Simulation summary

Cu2MgSiSeTe3 [#8] was studied in GGA-PBEsol, where its effective mass of electrons equals 0.10 m0. Within vdW-DF-cx, TaWMoP3 [#146] (remark: doubtful: it includes the strain energy of another functional's geometry) is found to have a ΔEf of -0.71 eV/atom.